{"formula": "Sr2InSe4", "sg": "P-1", "xc": "r2SCAN + SOC", "valence-band spin splitting [meV]": 0.00, "linear-in-k valence-band spin-splitting parameter [eV Å]": 0.00, "conduction-electron spin splitting [meV]": 0.00, "k-linear conduction-band spin-splitting coefficient [eV Å]": 0.00}
{"formula": "CrRaN3", "sg": "P21/m, #11", "xc": "r²SCAN", "N_6d(EF) of Ra in states/(eV·Ra atom)": 0.028, "N_3d(EF) of Cr in states/(eV·Cr atom)": 0.24, "N_2p(EF) of N in states/(eV·N atom)": 0.090}
{"formula": "Ba6As3IBr2", "sg": "C2/m, #12", "xc": "r2SCAN+rVV10", "occupation n_5p per I atom": 5.7, "VBM-referenced center of mass of the occupied I 5p partial DOS [eV]": -3.72, "occupation n_4p per Br atom": 5.8, "VBM-referenced center of mass of the occupied Br 4p partial DOS [eV]": -4.10}
{"formula": "InLa", "sg": "Pmma, #51", "xc": "r²SCAN", "imaginary part of the interband dielectric function at 3 eV": 11, "imaginary part of the interband dielectric function at 5 eV": 6.9}
{"formula": "GaBeCsI4", "sg": "P21/m, #11", "xc": "r2SCAN+rVV10", "average Bader volume per Cs atom [Å3]": 40.3, "average Bader volume per Be atom [Å3]": 2.6, "average Bader volume per Ga atom [Å3]": 25.5, "average Bader volume per I atom [Å3]": 48.7}
{"formula": "Ba3LaHf2O9", "sg": "P-3m1", "xc": "r²SCAN", "magnetisation μ0M [T]": 0.048, "spin polarization at the Fermi level [%]": -97}
{"formula": "Ni7Hf4Ge6", "sg": "Im-3m, #229", "xc": "r²SCAN", "shortest Ni–Ge bond length [angstrom]": 2.44, "shortest Hf–Ni bond length [angstrom]": 2.78}
{"formula": "Rh4MnLa2As3", "sg": "P-4m2, #115", "xc": "r²SCAN", "average Bader volume per La atom [Å3]": 20.6, "average Bader volume per Mn atom [Å3]": 12.5, "average Bader volume per Rh atom [Å3]": 19.1, "average Bader volume per As atom [Å3]": 18.2}
{"formula": "Zn2PtBa2", "sg": "C2/m, #12", "xc": "r²SCAN", "400–700 nm absorption cross section per volume of a sphere in water in the small-particle limit [μm²/μm³]": 30, "700–1350 nm absorption cross section per volume of a sphere in water in the small-particle limit [μm²/μm³]": 7.5}
{"formula": "Ti2InSr3O9", "sg": "P-3m1, #164", "xc": "r²SCAN", "magnetization M [μB/atom]": 0.07}
{"formula": "BaSbSe3", "sg": "P21/c", "xc": "r2SCAN+rVV10", "occupied Se 4p band center relative to the Fermi level [eV]": -2.71}
{"formula": "GaCuIrBa", "sg": "R3m, #160", "xc": "r²SCAN", "occupation n_5p per Ba atom": 6.0, "occupied Ba 5p band center relative to the Fermi level [eV]": -13.83, "occupation n_5d per Ir atom": 8.4, "occupied Ir 5d band center relative to the Fermi level [eV]": -2.35, "occupation n_3d per Cu atom": 9.7, "occupied Cu 3d band center relative to the Fermi level [eV]": -3.15}
{"formula": "AgCu3", "sg": "C2/m, #12", "xc": "r²SCAN", "450 nm reflectance [%]": 57, "550 nm reflectance [%]": 67, "633 nm reflectance [%]": 76, "650 nm reflectance [%]": 79}
{"formula": "AgYF4", "sg": "P4/mmm, #123", "xc": "HSE", "calculated Eg (direct) [eV]": 4.80, "calculated band gap with SOC [eV]": 4.64, "calculated minimum direct band gap with spin-orbit coupling [eV]": 4.64}
{"formula": "Na2AgPtO4", "sg": "P2/m", "xc": "r²SCAN", "avg. Bader charge (Na) [e]": 0.87, "avg. Bader charge (Ag) [e]": 0.85, "avg. Bader charge (Pt) [e]": 1.56, "avg. Bader charge (O) [e]": -1.04}
{"formula": "Pt3Sr2", "sg": "Immm, #71", "xc": "r²SCAN", "spectral width of the hyperbolic regime [eV]": 0.00, "mean ε2 over 800–2500 nm (interband only, no Drude term)": 26}